Relaxed structures from a DFT study of HBr adsorbed on bare TiC(100)

They can include metastable forms and reference structures, such as a clean host or a free molecule. Learned potentials proposed many of the starting structures, and made any amorphous part.

A slab (BrC52HTi52), relaxed in r2SCAN+rVV10 with the first 52 atoms held:
106
Lattice="11.0156 0 0 0 11.0156 0 0 0 24" pbc="T T F"
C 0 0 5
Ti 2.118 0.424 5
C 4.237 0.847 5
Ti 6.355 1.271 5
C 8.473 1.695 5
Ti 10.592 2.118 5
C 1.695 2.542 5
Ti 3.813 2.966 5
C 5.931 3.389 5
Ti 8.05 3.813 5
C 10.168 4.237 5
Ti 1.271 4.66 5
C 3.389 5.084 5
Ti 5.508 5.508 5
C 7.626 5.931 5
Ti 9.745 6.355 5
C 0.847 6.779 5
Ti 2.966 7.203 5
C 5.084 7.626 5
Ti 7.203 8.05 5
C 9.321 8.473 5
Ti 0.424 8.897 5
C 2.542 9.321 5
Ti 4.66 9.745 5
C 6.779 10.168 5
Ti 8.897 10.592 5
Ti 0 0 7.16
C 2.118 0.424 7.16
Ti 4.237 0.847 7.16
C 6.355 1.271 7.16
Ti 8.473 1.695 7.16
C 10.592 2.118 7.16
Ti 1.695 2.542 7.16
C 3.813 2.966 7.16
Ti 5.931 3.389 7.16
C 8.05 3.813 7.16
Ti 10.168 4.237 7.16
C 1.271 4.66 7.16
Ti 3.389 5.084 7.16
C 5.508 5.508 7.16
Ti 7.626 5.931 7.16
C 9.745 6.355 7.16
Ti 0.847 6.779 7.16
C 2.966 7.203 7.16
Ti 5.084 7.626 7.16
C 7.203 8.05 7.16
Ti 9.321 8.473 7.16
C 0.424 8.897 7.16
Ti 2.542 9.321 7.16
C 4.66 9.745 7.16
Ti 6.779 10.168 7.16
C 8.897 10.592 7.16
Ti 2.102 0.423 9.312
C 4.241 0.85 9.313
Ti 6.353 1.272 9.292
C 8.475 1.694 9.322
Ti 10.594 2.104 9.308
C 1.693 2.541 9.323
Ti 3.815 2.965 9.291
C 5.931 3.389 9.317
Ti 8.05 3.812 9.292
C 10.167 4.236 9.315
Ti 1.273 4.652 9.288
C 3.391 5.084 9.317
Ti 5.509 5.506 9.293
C 7.626 5.93 9.318
Ti 9.743 6.35 9.296
C 0.847 6.778 9.328
Ti 2.969 7.2 9.294
C 5.086 7.626 9.318
Ti 7.196 8.05 9.288
C 9.324 8.477 9.335
Ti 0.42 8.916 9.327
C 2.537 9.323 9.335
Ti 4.668 9.749 9.289
C 6.773 10.168 9.314
Ti 8.911 10.598 9.313
C 0 11.012 9.329
Ti 4.235 0.852 11.392
Ti 8.46 1.7 11.402
Ti 1.705 2.548 11.401
Ti 5.931 3.39 11.397
Ti 10.165 4.23 11.394
Ti 3.395 5.082 11.396
Ti 7.623 5.926 11.397
Ti 0.855 6.735 11.384
Ti 5.086 7.623 11.396
Ti 9.274 8.464 11.395
Ti 2.588 9.329 11.395
Ti 6.78 10.174 11.393
C 2.15 0.441 11.483
C 6.353 1.276 11.496
C 10.586 2.143 11.482
C 3.816 2.971 11.496
C 8.045 3.814 11.497
C 1.274 4.66 11.495
C 5.509 5.507 11.497
C 9.736 6.348 11.495
C 2.974 7.197 11.497
C 7.197 8.048 11.496
C 0.427 8.874 11.519
C 4.662 9.745 11.494
C 8.861 10.595 11.482
Ti 11.004 0.054 11.603
H 0.453 8.871 12.636
Br 0.007 10.977 14.138

A slab (BrC52HTi52), relaxed in r2SCAN+rVV10 with the first 52 atoms held:
106
Lattice="11.0156 0 0 0 11.0156 0 0 0 24" pbc="T T F"
C 0 0 5
Ti 2.118 0.424 5
C 4.237 0.847 5
Ti 6.355 1.271 5
C 8.473 1.695 5
Ti 10.592 2.118 5
C 1.695 2.542 5
Ti 3.813 2.966 5
C 5.931 3.389 5
Ti 8.05 3.813 5
C 10.168 4.237 5
Ti 1.271 4.66 5
C 3.389 5.084 5
Ti 5.508 5.508 5
C 7.626 5.931 5
Ti 9.745 6.355 5
C 0.847 6.779 5
Ti 2.966 7.203 5
C 5.084 7.626 5
Ti 7.203 8.05 5
C 9.321 8.473 5
Ti 0.424 8.897 5
C 2.542 9.321 5
Ti 4.66 9.745 5
C 6.779 10.168 5
Ti 8.897 10.592 5
Ti 0 0 7.16
C 2.118 0.424 7.16
Ti 4.237 0.847 7.16
C 6.355 1.271 7.16
Ti 8.473 1.695 7.16
C 10.592 2.118 7.16
Ti 1.695 2.542 7.16
C 3.813 2.966 7.16
Ti 5.931 3.389 7.16
C 8.05 3.813 7.16
Ti 10.168 4.237 7.16
C 1.271 4.66 7.16
Ti 3.389 5.084 7.16
C 5.508 5.508 7.16
Ti 7.626 5.931 7.16
C 9.745 6.355 7.16
Ti 0.847 6.779 7.16
C 2.966 7.203 7.16
Ti 5.084 7.626 7.16
C 7.203 8.05 7.16
Ti 9.321 8.473 7.16
C 0.424 8.897 7.16
Ti 2.542 9.321 7.16
C 4.66 9.745 7.16
Ti 6.779 10.168 7.16
C 8.897 10.592 7.16
Ti 2.124 0.424 9.288
C 4.235 0.847 9.319
Ti 6.352 1.273 9.294
C 8.473 1.695 9.328
Ti 10.594 2.124 9.296
C 1.695 2.543 9.318
Ti 3.812 2.967 9.293
C 5.93 3.39 9.317
Ti 8.048 3.821 9.288
C 10.17 4.237 9.315
Ti 1.271 4.662 9.292
C 3.389 5.084 9.317
Ti 5.506 5.508 9.291
C 7.628 5.932 9.323
Ti 9.743 6.369 9.309
C 0.846 6.78 9.322
Ti 2.968 7.201 9.292
C 5.08 7.623 9.313
Ti 7.219 8.05 9.312
C 9.32 8.477 9.329
Ti 0.41 8.89 9.313
C 2.547 9.321 9.314
Ti 4.653 9.74 9.289
C 6.784 10.167 9.335
Ti 8.901 10.573 9.326
C 11.012 11.012 9.335
Ti 0.046 0.009 11.395
Ti 4.234 0.85 11.396
Ti 8.466 1.738 11.384
Ti 1.697 2.548 11.397
Ti 5.926 3.392 11.396
Ti 10.171 4.244 11.394
Ti 3.39 5.084 11.397
Ti 7.616 5.926 11.401
Ti 0.86 6.773 11.402
Ti 5.086 7.621 11.392
Ti 2.541 9.315 11.393
Ti 6.733 10.16 11.395
C 2.124 0.425 11.496
C 6.347 1.276 11.497
C 10.6 2.125 11.495
C 3.812 2.967 11.497
C 8.047 3.814 11.495
C 1.276 4.66 11.497
C 5.505 5.503 11.496
C 9.751 6.33 11.482
C 2.968 7.197 11.496
C 7.17 8.032 11.483
C 0.46 8.894 11.482
C 4.659 9.744 11.494
C 8.893 10.616 11.52
Ti 9.332 8.419 11.603
H 8.869 10.624 12.638
Br 9.313 8.512 14.138

A slab (BrC52HTi52), relaxed in r2SCAN+rVV10 with the first 52 atoms held:
106
Lattice="11.0156 0 0 0 11.0156 0 0 0 24" pbc="T T F"
C 0 0 5
Ti 2.118 0.424 5
C 4.237 0.847 5
Ti 6.355 1.271 5
C 8.473 1.695 5
Ti 10.592 2.118 5
C 1.695 2.542 5
Ti 3.813 2.966 5
C 5.931 3.389 5
Ti 8.05 3.813 5
C 10.168 4.237 5
Ti 1.271 4.66 5
C 3.389 5.084 5
Ti 5.508 5.508 5
C 7.626 5.931 5
Ti 9.745 6.355 5
C 0.847 6.779 5
Ti 2.966 7.203 5
C 5.084 7.626 5
Ti 7.203 8.05 5
C 9.321 8.473 5
Ti 0.424 8.897 5
C 2.542 9.321 5
Ti 4.66 9.745 5
C 6.779 10.168 5
Ti 8.897 10.592 5
Ti 0 0 7.16
C 2.118 0.424 7.16
Ti 4.237 0.847 7.16
C 6.355 1.271 7.16
Ti 8.473 1.695 7.16
C 10.592 2.118 7.16
Ti 1.695 2.542 7.16
C 3.813 2.966 7.16
Ti 5.931 3.389 7.16
C 8.05 3.813 7.16
Ti 10.168 4.237 7.16
C 1.271 4.66 7.16
Ti 3.389 5.084 7.16
C 5.508 5.508 7.16
Ti 7.626 5.931 7.16
C 9.745 6.355 7.16
Ti 0.847 6.779 7.16
C 2.966 7.203 7.16
Ti 5.084 7.626 7.16
C 7.203 8.05 7.16
Ti 9.321 8.473 7.16
C 0.424 8.897 7.16
Ti 2.542 9.321 7.16
C 4.66 9.745 7.16
Ti 6.779 10.168 7.16
C 8.897 10.592 7.16
C 0 0 9.325
Ti 2.114 0.423 9.299
C 4.238 0.848 9.319
Ti 6.354 1.271 9.294
C 8.474 1.695 9.322
Ti 10.593 2.114 9.299
C 1.694 2.542 9.322
Ti 3.814 2.966 9.294
C 5.931 3.389 9.321
Ti 8.05 3.813 9.294
C 10.168 4.236 9.322
Ti 1.271 4.661 9.294
C 3.389 5.084 9.321
Ti 5.508 5.508 9.295
C 7.626 5.931 9.321
Ti 9.745 6.355 9.294
C 0.847 6.779 9.321
Ti 2.965 7.202 9.294
C 5.084 7.626 9.321
Ti 7.202 8.05 9.293
C 9.322 8.473 9.322
Ti 0.423 8.902 9.299
C 2.541 9.321 9.322
Ti 4.662 9.745 9.293
C 6.778 10.168 9.319
Ti 8.902 10.593 9.299
Ti 0 0 11.441
Ti 4.236 0.847 11.396
Ti 8.469 1.696 11.396
Ti 1.698 2.545 11.396
Ti 5.931 3.389 11.398
Ti 10.168 4.236 11.398
Ti 3.39 5.085 11.398
Ti 7.626 5.931 11.398
Ti 0.847 6.78 11.397
Ti 5.085 7.626 11.398
Ti 9.317 8.471 11.395
Ti 2.546 9.32 11.395
Ti 6.78 10.168 11.396
C 2.128 0.425 11.496
C 6.355 1.272 11.504
C 10.591 2.124 11.511
C 3.813 2.966 11.504
C 8.049 3.813 11.504
C 1.272 4.661 11.505
C 5.508 5.508 11.504
C 9.744 6.355 11.505
C 2.966 7.202 11.505
C 7.202 8.049 11.504
C 0.425 8.892 11.513
C 4.66 9.744 11.504
C 8.888 10.589 11.496
Br 10.977 0.176 14.43
H 0.223 9.83 14.757

A slab (BrC52HTi52), relaxed in r2SCAN+rVV10 with the first 52 atoms held:
106
Lattice="11.0156 0 0 0 11.0156 0 0 0 24" pbc="T T F"
C 0 0 5
Ti 2.118 0.424 5
C 4.237 0.847 5
Ti 6.355 1.271 5
C 8.473 1.695 5
Ti 10.592 2.118 5
C 1.695 2.542 5
Ti 3.813 2.966 5
C 5.931 3.389 5
Ti 8.05 3.813 5
C 10.168 4.237 5
Ti 1.271 4.66 5
C 3.389 5.084 5
Ti 5.508 5.508 5
C 7.626 5.931 5
Ti 9.745 6.355 5
C 0.847 6.779 5
Ti 2.966 7.203 5
C 5.084 7.626 5
Ti 7.203 8.05 5
C 9.321 8.473 5
Ti 0.424 8.897 5
C 2.542 9.321 5
Ti 4.66 9.745 5
C 6.779 10.168 5
Ti 8.897 10.592 5
Ti 0 0 7.16
C 2.118 0.424 7.16
Ti 4.237 0.847 7.16
C 6.355 1.271 7.16
Ti 8.473 1.695 7.16
C 10.592 2.118 7.16
Ti 1.695 2.542 7.16
C 3.813 2.966 7.16
Ti 5.931 3.389 7.16
C 8.05 3.813 7.16
Ti 10.168 4.237 7.16
C 1.271 4.66 7.16
Ti 3.389 5.084 7.16
C 5.508 5.508 7.16
Ti 7.626 5.931 7.16
C 9.745 6.355 7.16
Ti 0.847 6.779 7.16
C 2.966 7.203 7.16
Ti 5.084 7.626 7.16
C 7.203 8.05 7.16
Ti 9.321 8.473 7.16
C 0.424 8.897 7.16
Ti 2.542 9.321 7.16
C 4.66 9.745 7.16
Ti 6.779 10.168 7.16
C 8.897 10.592 7.16
Ti 2.117 0.424 9.292
C 4.235 0.848 9.318
Ti 6.355 1.277 9.288
C 8.473 1.7 9.314
Ti 10.593 2.12 9.292
C 1.695 2.542 9.317
Ti 3.812 2.965 9.293
C 5.931 3.387 9.318
Ti 8.054 3.806 9.289
C 10.171 4.233 9.313
Ti 1.27 4.659 9.291
C 3.389 5.082 9.317
Ti 5.506 5.505 9.294
C 7.628 5.936 9.335
Ti 9.744 6.371 9.312
C 0.846 6.78 9.323
Ti 2.957 7.201 9.288
C 5.083 7.626 9.328
Ti 7.222 8.054 9.326
C 9.317 8.473 9.329
Ti 0.41 8.896 9.309
C 2.542 9.322 9.315
Ti 4.655 9.746 9.296
C 6.782 10.165 9.335
Ti 8.904 10.578 9.313
C 11.014 11.014 9.322
Ti 0.006 0.013 11.402
Ti 4.231 0.85 11.397
Ti 8.479 1.694 11.393
Ti 1.695 2.543 11.397
Ti 5.929 3.387 11.396
Ti 10.173 4.238 11.392
Ti 3.387 5.078 11.396
Ti 7.635 5.886 11.395
Ti 0.853 6.769 11.401
Ti 5.04 7.618 11.384
Ti 2.535 9.324 11.394
Ti 6.77 10.215 11.395
C 2.119 0.428 11.497
C 6.354 1.276 11.496
C 10.597 2.12 11.496
C 3.812 2.965 11.497
C 8.05 3.811 11.494
C 1.276 4.658 11.496
C 5.502 5.499 11.497
C 9.762 6.323 11.483
C 2.965 7.2 11.495
C 7.18 8.046 11.519
C 0.449 8.903 11.482
C 4.654 9.753 11.495
C 8.9 10.628 11.482
Ti 9.375 8.485 11.603
H 7.174 8.021 12.636
Br 9.28 8.465 14.139

A slab (BrC52HTi52), relaxed in r2SCAN+rVV10 with the first 52 atoms held:
106
Lattice="11.0156 0 0 0 11.0156 0 0 0 24" pbc="T T F"
C 0 0 5
Ti 2.118 0.424 5
C 4.237 0.847 5
Ti 6.355 1.271 5
C 8.473 1.695 5
Ti 10.592 2.118 5
C 1.695 2.542 5
Ti 3.813 2.966 5
C 5.931 3.389 5
Ti 8.05 3.813 5
C 10.168 4.237 5
Ti 1.271 4.66 5
C 3.389 5.084 5
Ti 5.508 5.508 5
C 7.626 5.931 5
Ti 9.745 6.355 5
C 0.847 6.779 5
Ti 2.966 7.203 5
C 5.084 7.626 5
Ti 7.203 8.05 5
C 9.321 8.473 5
Ti 0.424 8.897 5
C 2.542 9.321 5
Ti 4.66 9.745 5
C 6.779 10.168 5
Ti 8.897 10.592 5
Ti 0 0 7.16
C 2.118 0.424 7.16
Ti 4.237 0.847 7.16
C 6.355 1.271 7.16
Ti 8.473 1.695 7.16
C 10.592 2.118 7.16
Ti 1.695 2.542 7.16
C 3.813 2.966 7.16
Ti 5.931 3.389 7.16
C 8.05 3.813 7.16
Ti 10.168 4.237 7.16
C 1.271 4.66 7.16
Ti 3.389 5.084 7.16
C 5.508 5.508 7.16
Ti 7.626 5.931 7.16
C 9.745 6.355 7.16
Ti 0.847 6.779 7.16
C 2.966 7.203 7.16
Ti 5.084 7.626 7.16
C 7.203 8.05 7.16
Ti 9.321 8.473 7.16
C 0.424 8.897 7.16
Ti 2.542 9.321 7.16
C 4.66 9.745 7.16
Ti 6.779 10.168 7.16
C 8.897 10.592 7.16
C -0.001 0.004 9.329
Ti 2.104 0.417 9.313
C 4.242 0.847 9.314
Ti 6.348 1.267 9.29
C 8.478 1.693 9.335
Ti 10.596 2.099 9.326
C 1.691 2.539 9.335
Ti 3.819 2.966 9.288
C 5.929 3.389 9.318
Ti 8.047 3.815 9.294
C 10.168 4.237 9.328
Ti 1.273 4.665 9.296
C 3.39 5.085 9.318
Ti 5.507 5.509 9.293
C 7.625 5.932 9.317
Ti 9.743 6.363 9.288
C 0.849 6.779 9.315
Ti 2.966 7.204 9.292
C 5.084 7.626 9.317
Ti 7.201 8.05 9.291
C 9.322 8.475 9.323
Ti 0.422 8.911 9.309
C 2.541 9.322 9.322
Ti 4.662 9.743 9.292
C 6.775 10.165 9.313
Ti 8.913 10.592 9.312
Ti 4.236 0.841 11.393
Ti 8.428 1.686 11.395
Ti 1.741 2.551 11.395
Ti 5.929 3.392 11.396
Ti 10.16 4.28 11.384
Ti 3.392 5.09 11.397
Ti 7.62 5.934 11.396
Ti 0.85 6.786 11.394
Ti 5.085 7.626 11.397
Ti 9.311 8.467 11.401
Ti 2.555 9.315 11.402
Ti 6.78 10.163 11.392
C 2.155 0.42 11.482
C 6.354 1.27 11.494
C 10.588 2.141 11.518
C 3.818 2.967 11.496
C 8.041 3.818 11.497
C 1.279 4.667 11.495
C 5.507 5.509 11.497
C 9.742 6.356 11.495
C 2.97 7.202 11.497
C 7.2 8.044 11.496
C 0.429 8.872 11.482
C 4.662 9.739 11.496
C 8.865 10.574 11.483
Ti 0.011 10.962 11.603
H 10.563 2.145 12.635
Br 11.007 0.043 14.138

A slab (BrC52HTi52), relaxed in rev-vdW-DF2 with the first 52 atoms held:
106
Lattice="11.0101 0 0 0 11.0101 0 0 0 23.988" pbc="T T F"
C 0 0 4.997
Ti 2.117 0.424 4.997
C 4.235 0.847 4.997
Ti 6.352 1.27 4.997
C 8.469 1.694 4.997
Ti 10.587 2.117 4.997
C 1.694 2.541 4.997
Ti 3.811 2.965 4.997
C 5.928 3.387 4.997
Ti 8.046 3.811 4.997
C 10.163 4.235 4.997
Ti 1.27 4.658 4.997
C 3.387 5.082 4.997
Ti 5.505 5.505 4.997
C 7.622 5.928 4.997
Ti 9.74 6.352 4.997
C 0.847 6.776 4.997
Ti 2.965 7.199 4.997
C 5.082 7.622 4.997
Ti 7.199 8.046 4.997
C 9.316 8.469 4.997
Ti 0.424 8.893 4.997
C 2.541 9.316 4.997
Ti 4.658 9.74 4.997
C 6.776 10.163 4.997
Ti 8.893 10.587 4.997
Ti 0 0 7.156
C 2.117 0.424 7.156
Ti 4.235 0.847 7.156
C 6.352 1.27 7.156
Ti 8.469 1.694 7.156
C 10.587 2.117 7.156
Ti 1.694 2.541 7.156
C 3.811 2.965 7.156
Ti 5.928 3.387 7.156
C 8.046 3.811 7.156
Ti 10.163 4.235 7.156
C 1.27 4.658 7.156
Ti 3.387 5.082 7.156
C 5.505 5.505 7.156
Ti 7.622 5.928 7.156
C 9.74 6.352 7.156
Ti 0.847 6.776 7.156
C 2.965 7.199 7.156
Ti 5.082 7.622 7.156
C 7.199 8.046 7.156
Ti 9.316 8.469 7.156
C 0.424 8.893 7.156
Ti 2.541 9.316 7.156
C 4.658 9.74 7.156
Ti 6.776 10.163 7.156
C 8.893 10.587 7.156
C 0 -0.001 9.313
Ti 2.117 0.423 9.287
C 4.234 0.847 9.313
Ti 6.352 1.271 9.287
C 8.469 1.694 9.312
Ti 10.586 2.118 9.286
C 1.694 2.541 9.313
Ti 3.811 2.964 9.288
C 5.928 3.387 9.313
Ti 8.046 3.81 9.287
C 10.163 4.234 9.312
Ti 1.27 4.657 9.286
C 3.388 5.082 9.313
Ti 5.505 5.505 9.287
C 7.622 5.929 9.314
Ti 9.739 6.356 9.291
C 0.847 6.776 9.313
Ti 2.965 7.199 9.287
C 5.082 7.622 9.314
Ti 7.203 8.047 9.292
C 9.316 8.469 9.318
Ti 0.419 8.892 9.291
C 2.54 9.316 9.313
Ti 4.658 9.739 9.287
C 6.775 10.162 9.314
Ti 8.893 10.582 9.291
Ti 0 0.003 11.386
Ti 4.234 0.847 11.39
Ti 8.47 1.693 11.388
Ti 1.694 2.541 11.389
Ti 5.928 3.387 11.39
Ti 10.163 4.236 11.388
Ti 3.388 5.081 11.39
Ti 7.621 5.925 11.387
Ti 0.849 6.772 11.386
Ti 5.082 7.622 11.389
Ti 9.315 8.469 11.43
Ti 2.539 9.316 11.388
Ti 6.773 10.166 11.387
C 2.117 0.424 11.504
C 6.351 1.271 11.503
C 10.587 2.117 11.503
C 3.811 2.964 11.504
C 8.045 3.811 11.503
C 1.271 4.658 11.504
C 5.505 5.504 11.504
C 9.742 6.343 11.496
C 2.964 7.198 11.505
C 7.194 8.045 11.509
C 0.429 8.894 11.511
C 4.658 9.741 11.504
C 8.891 10.595 11.496
Br 9.214 8.451 14.441
H 10.613 8.716 14.647

A slab (BrC52HTi52), relaxed in vdW-DF2 with the first 52 atoms held:
106
Lattice="11.2415 0 0 0 11.2415 0 0 0 24.492" pbc="T T F"
C 0 0 5.103
Ti 2.161 0.433 5.103
C 4.324 0.864 5.103
Ti 6.485 1.297 5.103
C 8.647 1.73 5.103
Ti 10.809 2.161 5.103
C 1.73 2.594 5.103
Ti 3.891 3.027 5.103
C 6.053 3.459 5.103
Ti 8.215 3.891 5.103
C 10.376 4.324 5.103
Ti 1.297 4.755 5.103
C 3.459 5.188 5.103
Ti 5.621 5.621 5.103
C 7.782 6.053 5.103
Ti 9.945 6.485 5.103
C 0.864 6.918 5.103
Ti 3.027 7.351 5.103
C 5.188 7.782 5.103
Ti 7.351 8.215 5.103
C 9.512 8.647 5.103
Ti 0.433 9.079 5.103
C 2.594 9.512 5.103
Ti 4.755 9.945 5.103
C 6.918 10.376 5.103
Ti 9.079 10.809 5.103
Ti 0 0 7.307
C 2.161 0.433 7.307
Ti 4.324 0.864 7.307
C 6.485 1.297 7.307
Ti 8.647 1.73 7.307
C 10.809 2.161 7.307
Ti 1.73 2.594 7.307
C 3.891 3.027 7.307
Ti 6.053 3.459 7.307
C 8.215 3.891 7.307
Ti 10.376 4.324 7.307
C 1.297 4.755 7.307
Ti 3.459 5.188 7.307
C 5.621 5.621 7.307
Ti 7.782 6.053 7.307
C 9.945 6.485 7.307
Ti 0.864 6.918 7.307
C 3.027 7.351 7.307
Ti 5.188 7.782 7.307
C 7.351 8.215 7.307
Ti 9.512 8.647 7.307
C 0.433 9.079 7.307
Ti 2.594 9.512 7.307
C 4.755 9.945 7.307
Ti 6.918 10.376 7.307
C 9.079 10.809 7.307
C 0 -0.001 9.512
Ti 2.162 0.432 9.48
C 4.323 0.865 9.512
Ti 6.485 1.298 9.479
C 8.647 1.73 9.511
Ti 10.809 2.163 9.479
C 1.729 2.594 9.512
Ti 3.891 3.026 9.48
C 6.053 3.458 9.512
Ti 8.215 3.89 9.479
C 10.377 4.323 9.511
Ti 1.297 4.755 9.479
C 3.459 5.188 9.512
Ti 5.62 5.621 9.48
C 7.782 6.054 9.512
Ti 9.944 6.489 9.485
C 0.865 6.918 9.512
Ti 3.027 7.351 9.48
C 5.188 7.782 9.512
Ti 7.354 8.216 9.484
C 9.512 8.647 9.516
Ti 0.429 9.079 9.483
C 2.594 9.512 9.512
Ti 4.755 9.944 9.48
C 6.918 10.376 9.512
Ti 9.081 10.805 9.484
Ti 0.001 0.003 11.62
Ti 4.323 0.865 11.622
Ti 8.648 1.728 11.62
Ti 1.729 2.595 11.622
Ti 6.053 3.458 11.622
Ti 10.376 4.325 11.62
Ti 3.459 5.188 11.622
Ti 7.781 6.048 11.619
Ti 0.867 6.915 11.62
Ti 5.189 7.783 11.622
Ti 2.593 9.512 11.622
Ti 6.915 10.38 11.619
C 2.162 0.433 11.733
C 6.485 1.297 11.732
C 10.81 2.161 11.732
C 3.891 3.026 11.732
C 8.214 3.891 11.732
C 1.298 4.756 11.733
C 5.62 5.62 11.732
C 9.947 6.479 11.725
C 3.026 7.349 11.733
C 7.345 8.214 11.739
Ti 9.514 8.648 11.653
C 0.436 9.08 11.738
C 4.755 9.945 11.733
C 9.079 10.816 11.725
Br 9.018 8.546 14.859
H 10.229 8.802 15.601

A slab (BrC52HTi52), relaxed in RPBE with the first 52 atoms held:
106
Lattice="11.1137 0 0 0 11.1137 0 0 0 24.2136" pbc="T T F"
C 0 0 5.045
Ti 2.137 0.428 5.045
C 4.275 0.855 5.045
Ti 6.412 1.282 5.045
C 8.548 1.71 5.045
Ti 10.686 2.137 5.045
C 1.71 2.565 5.045
Ti 3.847 2.992 5.045
C 5.984 3.419 5.045
Ti 8.122 3.847 5.045
C 10.258 4.275 5.045
Ti 1.282 4.702 5.045
C 3.419 5.129 5.045
Ti 5.557 5.557 5.045
C 7.694 5.984 5.045
Ti 9.832 6.412 5.045
C 0.855 6.839 5.045
Ti 2.992 7.267 5.045
C 5.129 7.694 5.045
Ti 7.267 8.122 5.045
C 9.404 8.548 5.045
Ti 0.428 8.976 5.045
C 2.565 9.404 5.045
Ti 4.702 9.832 5.045
C 6.839 10.258 5.045
Ti 8.976 10.686 5.045
Ti 0 0 7.224
C 2.137 0.428 7.224
Ti 4.275 0.855 7.224
C 6.412 1.282 7.224
Ti 8.548 1.71 7.224
C 10.686 2.137 7.224
Ti 1.71 2.565 7.224
C 3.847 2.992 7.224
Ti 5.984 3.419 7.224
C 8.122 3.847 7.224
Ti 10.258 4.275 7.224
C 1.282 4.702 7.224
Ti 3.419 5.129 7.224
C 5.557 5.557 7.224
Ti 7.694 5.984 7.224
C 9.832 6.412 7.224
Ti 0.855 6.839 7.224
C 2.992 7.267 7.224
Ti 5.129 7.694 7.224
C 7.267 8.122 7.224
Ti 9.404 8.548 7.224
C 0.428 8.976 7.224
Ti 2.565 9.404 7.224
C 4.702 9.832 7.224
Ti 6.839 10.258 7.224
C 8.976 10.686 7.224
C 0 -0.001 9.404
Ti 2.137 0.428 9.376
C 4.275 0.855 9.401
Ti 6.411 1.282 9.374
C 8.549 1.71 9.401
Ti 10.686 2.138 9.374
C 1.71 2.565 9.401
Ti 3.847 2.992 9.374
C 5.984 3.42 9.401
Ti 8.121 3.847 9.374
C 10.259 4.274 9.401
Ti 1.283 4.701 9.374
C 3.42 5.129 9.401
Ti 5.557 5.556 9.374
C 7.694 5.984 9.401
Ti 9.831 6.411 9.376
C 0.855 6.84 9.404
Ti 2.992 7.267 9.376
C 5.13 7.694 9.401
Ti 7.266 8.121 9.374
C 9.405 8.549 9.404
Ti 0.427 8.976 9.378
C 2.564 9.404 9.404
Ti 4.703 9.832 9.374
C 6.839 10.259 9.401
Ti 8.976 10.686 9.376
Ti 11.112 0.007 11.496
Ti 4.275 0.856 11.494
Ti 8.548 1.71 11.494
Ti 1.71 2.565 11.494
Ti 5.984 3.42 11.494
Ti 10.258 4.274 11.494
Ti 3.421 5.129 11.494
Ti 7.694 5.983 11.494
Ti 0.856 6.832 11.496
Ti 5.13 7.693 11.494
Ti 9.397 8.547 11.496
Ti 2.572 9.405 11.496
Ti 6.839 10.259 11.494
C 2.14 0.43 11.61
C 6.412 1.283 11.614
C 10.686 2.138 11.614
C 3.848 2.992 11.614
C 8.121 3.847 11.614
C 1.283 4.701 11.614
C 5.557 5.556 11.614
C 9.829 6.409 11.61
C 2.995 7.264 11.61
C 7.266 8.121 11.614
C 0.427 8.976 11.636
C 4.703 9.832 11.614
C 8.973 10.688 11.61
H 0.424 8.976 13.576
Br 0.421 8.976 15.079

A slab (BrC52HTi52), relaxed in rev-vdW-DF2 with the first 52 atoms held:
106
Lattice="11.0101 0 0 0 11.0101 0 0 0 23.988" pbc="T T F"
C 0 0 4.997
Ti 2.117 0.424 4.997
C 4.235 0.847 4.997
Ti 6.352 1.27 4.997
C 8.469 1.694 4.997
Ti 10.587 2.117 4.997
C 1.694 2.541 4.997
Ti 3.811 2.965 4.997
C 5.928 3.387 4.997
Ti 8.046 3.811 4.997
C 10.163 4.235 4.997
Ti 1.27 4.658 4.997
C 3.387 5.082 4.997
Ti 5.505 5.505 4.997
C 7.622 5.928 4.997
Ti 9.74 6.352 4.997
C 0.847 6.776 4.997
Ti 2.965 7.199 4.997
C 5.082 7.622 4.997
Ti 7.199 8.046 4.997
C 9.316 8.469 4.997
Ti 0.424 8.893 4.997
C 2.541 9.316 4.997
Ti 4.658 9.74 4.997
C 6.776 10.163 4.997
Ti 8.893 10.587 4.997
Ti 0 0 7.156
C 2.117 0.424 7.156
Ti 4.235 0.847 7.156
C 6.352 1.27 7.156
Ti 8.469 1.694 7.156
C 10.587 2.117 7.156
Ti 1.694 2.541 7.156
C 3.811 2.965 7.156
Ti 5.928 3.387 7.156
C 8.046 3.811 7.156
Ti 10.163 4.235 7.156
C 1.27 4.658 7.156
Ti 3.387 5.082 7.156
C 5.505 5.505 7.156
Ti 7.622 5.928 7.156
C 9.74 6.352 7.156
Ti 0.847 6.776 7.156
C 2.965 7.199 7.156
Ti 5.082 7.622 7.156
C 7.199 8.046 7.156
Ti 9.316 8.469 7.156
C 0.424 8.893 7.156
Ti 2.541 9.316 7.156
C 4.658 9.74 7.156
Ti 6.776 10.163 7.156
C 8.893 10.587 7.156
Ti 7.198 8.052 9.198
C -0.001 0.003 9.309
Ti 2.114 0.424 9.285
C 4.237 0.847 9.328
Ti 6.356 1.279 9.283
C 8.473 1.699 9.31
Ti 10.59 2.118 9.278
C 1.694 2.538 9.305
Ti 3.811 2.965 9.278
C 5.93 3.391 9.308
Ti 8.053 3.807 9.275
C 10.166 4.233 9.303
Ti 1.27 4.654 9.278
C 3.385 5.075 9.308
Ti 5.513 5.505 9.298
C 7.621 5.942 9.341
Ti 9.731 6.356 9.304
C 0.849 6.772 9.31
Ti 2.951 7.191 9.281
C 9.303 8.469 9.344
Ti 0.417 8.893 9.27
C 2.533 9.313 9.324
Ti 4.686 9.735 9.332
C 6.778 10.155 9.342
Ti 8.883 10.581 9.312
C 5.089 7.624 9.365
Ti 11.009 0.029 11.38
Ti 4.21 0.926 11.39
Ti 8.507 1.733 11.38
Ti 1.686 2.542 11.377
Ti 5.923 3.388 11.373
Ti 10.191 4.231 11.372
Ti 3.368 5.045 11.378
Ti 7.661 5.799 11.424
Ti 0.85 6.745 11.379
Ti 4.956 7.507 11.437
Ti 9.44 8.487 11.429
Ti 2.445 9.316 11.367
C 2.117 0.426 11.496
C 6.382 1.321 11.494
C 10.597 2.121 11.495
C 3.812 2.96 11.492
C 8.054 3.831 11.498
C 1.271 4.65 11.494
C 5.49 5.504 11.506
C 9.762 6.341 11.491
C 2.971 7.181 11.5
C 0.4 8.882 11.507
Ti 6.814 10.352 11.494
C 8.911 10.607 11.521
C 4.582 9.697 11.58
C 5.175 10.029 12.758
Br 7.314 7.903 13.045
H 4.783 9.976 13.784
